DFT results

r2SCAN+rVV10 and r2SCAN predicts that MgZnSnSe4 in I-4 (remark: signs depend on the cell's orientation) has a piezo coefficient d14 of 6.7 pC/N, a piezo coefficient d15 of 2.3 pC/N, a piezo coefficient d31 of 0.9 pC/N and a piezo coefficient d36 of 6.1 pC/N.

r²SCAN predicts that CuZrTiO5 in P2_12_12_1 has a mean Cu on-site force constant of 210 N/m, a mean Zr on-site force constant of 282 N/m, a mean Ti on-site force constant of 401 N/m and a mean O on-site force constant of 214 N/m.

HSE06 + SOC predicts that electrons in the conduction band of Li4Ca3Si2N6 in C2/m has a S at carrier concentration 1e+18 cm⁻³ and T = 600 K of -578 uV/K, a S at carrier concentration 1e+19 cm⁻³ and T = 600 K of -380 uV/K, a S at carrier concentration 1e+20 cm⁻³ and T = 600 K of -190 uV/K and a S at carrier concentration 1e+21 cm⁻³ and T = 600 K of -52 uV/K.

r2SCAN + SOC gives electrons in the conduction band of CaCO3 in P321 a S at carrier concentration 1e+18 cm⁻³ and T = 300 K of -582 uV/K, a S at carrier concentration 1e+19 cm⁻³ and T = 300 K of -385 uV/K, a S at carrier concentration 1e+20 cm⁻³ and T = 300 K of -201 uV/K and a S at carrier concentration 1e+21 cm⁻³ and T = 300 K of -90 uV/K.

HSE06 + SOC predicts that electrons in the conduction band of ScAlCO in R-3m has a S at carrier concentration 1e+18 cm⁻³ and T = 900 K of -666 uV/K, a S at carrier concentration 1e+19 cm⁻³ and T = 900 K of -490 uV/K, a S at carrier concentration 1e+20 cm⁻³ and T = 900 K of -294 uV/K and a S at carrier concentration 1e+21 cm⁻³ and T = 900 K of -108 uV/K.

r2SCAN + SOC predicts that p-type transport in MgZn2P2 in P-3m1 (remark: The undoped crystal's own electrons and holes change the coefficient by 10 μV/K or more up to 10¹⁸ per cm³ at 900 K, and the second set's often at heavier doping and lower temperature too. Those values hang on the gap, and on giving electrons and holes the same relaxation time. r2SCAN usually makes a gap too narrow. HSE06 gives these bands a gap of 1.22 eV) has a largest ratio of power factor to scattering time at 300 K of 11 ×10¹⁰ W/(m K² s), a largest ratio of power factor to scattering time at 600 K of 32 ×10¹⁰ W/(m K² s) and a largest ratio of power factor to scattering time at 900 K of 58 ×10¹⁰ W/(m K² s).

r2SCAN + SOC predicts that electrons in Ba8PtSi2O14 in C2/m has a S at carrier concentration 1e+18 cm⁻³ and T = 900 K of -732 uV/K, a S at carrier concentration 1e+19 cm⁻³ and T = 900 K of -533 uV/K, a S at carrier concentration 1e+20 cm⁻³ and T = 900 K of -334 uV/K and a S at carrier concentration 1e+21 cm⁻³ and T = 900 K of -119 uV/K.

HSE predicts that PbCl2-type EuCl2 has an ion-clamped dielectric constant of 3.44, a refractive index of 1.85, an optical anisotropy Δn of 0.010, an optical reflectivity at photon energies below Eg of 0.090 and a high-frequency polarizability α∞ of 7.87 Å³ per formula unit.